DFT results

crystal, symmetry, case, theory, electron work function [eV]
Zr3RuO, Cmcm, "(010) surface, ending in 2 O over Zr", r²SCAN, 3.19
rhombohedral AlPd3Ca2, #166, "(01-12) face, terminated by a half-occupied layer of PdAl, with Ca beneath", r²SCAN, 3.32
cubic Ga4Cr, #229, "(110) face, terminated by a half-occupied layer of Ga, with CrGa2 beneath", r²SCAN, 3.91
tetragonal Rh5MnMg2B2, #127, "(001) face, terminated by 5 Rh, with Mg2MnB2 beneath", r²SCAN, 4.18
monoclinic Ge2TeSe, #6, "(100) face, terminated by a half-occupied layer of Ge, with Te beneath", r2SCAN+rVV10, 4.32
rhombohedral VCaO3, #167, "(01-18) face, O-terminated, with CaVO beneath", r²SCAN, 4.37
orthorhombic Ca4CN4, #62, "(102) face, terminated by N (out of CaN2), with C (out of CaC), Ca (out of CaC), CaN, CaCN2, CaN (out of CaN2) and N beneath", r²SCAN, 3.47
cubic AlAu2Zr3, #227, "(100) face, Zr-terminated, with 2 Au beneath", r²SCAN, 4.05
tetragonal Rh2ScGe, #139, "(112) face, Rh2ScGe-terminated, with Rh2ScGe beneath", r²SCAN, 4.03
L12 AlPt3, -, "(110) face, PtAl-terminated, with 2 Pt beneath", r²SCAN, 4.84
hexagonal FeGe, #191, "(10-11) face, terminated by 2 Fe, with Ge beneath", r²SCAN, 4.01
Zr6NiBi2, P-62m, "(11-20) surface, ending in Zr over 2 Zr", r²SCAN, 3.77
PrNi4Cd, F-43m, "(111) surface, ending in half a plane of Cd over 3 Ni", r²SCAN, 4.15
hexagonal AlMn2C, #194, "(0001) face, Al-terminated, with Mn beneath", r²SCAN, 4.24
hexagonal PdMgLa, #189, "(0001) face, Mg3Pd2-terminated, with La3Pd beneath", r²SCAN, 3.46
Hf2S, P-3m1, "(10-10) surface, ending in Hf over Hf", r²SCAN, 3.72
orthorhombic EuSi6, #63, "(110) face, terminated by 2 Si, with Eu beneath", r²SCAN, 3.81
hexagonal ZnCaGe, #187, "(10-10) face, Zn2Ge-terminated, with ZnGe2 beneath", r²SCAN, 4.36
Ca6TaO8, Fm-3m, "(100) surface, ending in Ca2TaO4 over O", r²SCAN, 2.09
orthorhombic ZnSc2Y, #71, "(112) face, Sc-terminated, with YZn beneath", r²SCAN, 3.39
monoclinic Sn2Pt2La, #11, "(001) face, terminated by a half-occupied layer of La, with Pt beneath", r²SCAN, 2.53
Pt2NiGe, Fmmm, "(010) surface, ending in half a plane of Pt over Ni", r²SCAN, 5.12
C15 Mn2U, -, "(110) face, UMn-terminated, with Mn beneath", r²SCAN, 3.23
orthorhombic Ga2ZnBaSi, #44, "(112) face, Si-terminated, with BaZnGa beneath", r²SCAN, 3.69